Calculated properties

formula & symmetry & case & theory & result \\
\hline
ZrTi$_{2}$C$_{3}$(110) surface & I4/mmm & 6.7 Å thick & PBEsol & density of electronic states g(E) within roughly 0.2 eV on either side of the Fermi level 0.223 states/eV per atom \\
Hf$_{6}$ZrTi$_{2}$(10$\bar{1}$0) surface & P6/mmm & 16.8 Å thick & HSE06 & density of electronic states g(E) within roughly 0.2 eV on either side of the Fermi level 0.724 states/eV per atom \\
CoTcCl$_{6}$ & P$\bar{3}$1m & - & PBEsol+DMFT & largest persistent d-electron local moment in the paramagnet 2.833 μ_B; max. d-shell μ$_{inst}$ 2.972 μ_B \\
WVS2Se2 & Pm, No. 6 & neutral vanadium antisite on the tungsten site (site 2 of 2), calculated in a cell of 24 atoms & rVV10 & density of electronic states g(E) within roughly 0.4 eV on either side of the Fermi level 0.408 states/eV per atom; spin polarisation in the vicinity of the Fermi level -22.03 %; M$_{tot}$ per cell 3.692 μ_B; maximum local spin moment 0.824 μ_B \\